First-principles data

| Formula | Space group | System | Functional | Remark | ¹³C hyperfine tensor eigenvalue with the smallest absolute value [MHz] | Principal ¹³C hyperfine coupling constant of intermediate magnitude [MHz] | ¹³C hyperfine tensor eigenvalue with the largest absolute value [MHz] | Core contribution to A_iso(¹³C) [MHz] |
|---|---|---|---|---|---|---|---|---|
| 4H-SiC | P63mc | As on Si's site next to interstitial H, 4H polytype, charge +1, spin 1/2, on the quasi-cubic site of Si, about Cs symmetry, nucleus: C with 1 H at 1.13 Å and 3 Si at 1.87 to 1.88 Å, 2.38 Å from the atom with the most spin | HSE06 | this charge is never the stable one | 175 | 177 | 179 | 4.83 |